| compound | case | theory | remark | result |
|---|---|---|---|---|
| the reaction chd* → cyclo[CH2CHCHCHCHCH]* + H* on Rh(100) | chd: 1,3-cyclohexadiene | RPBE//rev-vdW-DF2 | not checked against measurements | ΔE_rxn (species adsorbed separately) -0.49 eV |
| hydroxylated monoclinic HfO2(-111) with 2.3 terminal and 2.3 bridging OH/nm² | reaction O-H* + O-Sn(NMe2)3* → (O)2Sn(NMe2)2* + HNMe2 (later ligand exchange; following O-H* + Sn(NMe2)4 → O-Sn(NMe2)3* + HNMe2; the grafted Sn is bonded to two O of the surface), 1.31 nm² cell | RPBE//r2SCAN+rVV10 | not checked against measurements | ΔEr at the best site identified, products at infinite separation 0.17 eV; reaction energy, final state = products on the surface before desorption 0.40 eV |
| reaction RuCp(CO)2* → Ru(CO)2* + (Cp)* on Ru(10-11) | - | rev-vdW-DF2 | this method puts whole depositions too far uphill | ΔE_rxn (species adsorbed separately) -0.49 eV |
| H-containing amorphous SiBCN (8 at.% H, simulated as Si28B24N54C8H10) | reaction Si-N + CH3OH → Si-OCH3 + H-N of one molecule with one Si-N bond, at one 1.75 Å bond picked as typical, with the attacked Si bonded to 4 N, and the leaving N to 3 Si at angles of 99° and 125° to the bond | rev-vdW-DF2 on r2SCAN+rVV10 geometries | the same calculation in r2SCAN+rVV10 missed its lab check on reaction energies; the glass is a bond-switching model; other bonds change too; this glass's gap and easiest reactions may be those of defects; the attacked bond doesn't fully break | overall reaction energy from the free gas molecule and guest-free glass to the product (negative if downhill) 2.72 eV |
| amorphous CaMgSi2O6 | reaction Ca-O + HF → Ca-F + H-O of one molecule with one Ca-O bond, lowest found in a search over such bonds | PBE0-D3(BJ) on r2SCAN+rVV10 geometries | the same calculation in r2SCAN+rVV10 missed its lab check on reaction energies; a learned potential made the glass; the search is unsure in glasses with a metal | overall reaction energy from the free gas molecule and guest-free glass to the product (negative if downhill) -1.65 eV |
| Si(110), with one H on each top Si atom | etch step (*Si)(*SiH)2SiBr + Br2(g) → (*Si)(*SiH)SiBr2 + *SiHBr (Br2 breaking the Si-Si chain bond), 1.25 nm² cell | rev-vdW-DF2//r2SCAN+rVV10 | not checked against measurements; a ligand bridges two atoms, which the equation doesn't show; other bonds change too | energy of reaction (infinitely separated reactants to product) 0.31 eV |
| dissociation step *SiH3SiH → *SiH3 + *SiH on the (110) facet of CoSi2 terminated by both Co and Si | - | rev-vdW-DF2 | not checked against measurements | ΔE_rxn (species adsorbed separately) -0.21 eV |
| the reaction SiH3Cl* → SiH2Cl* + H* on Co/Si-terminated CoSi(100) precovered with 3.2 Me-amd per nm² | 1.56 nm² cell, Me-amd: N,N'-dimethylacetamidinate | rev-vdW-DF2 | not checked against measurements; the surface itself rearranges; the layer rearranges into a higher form than its reference, and a lower one may exist; it may split as it lands; the layer rearranges into a lower form than its reference; the layer has a lower arrangement that the search missed | ΔE_rxn (species adsorbed separately) -0.61 eV |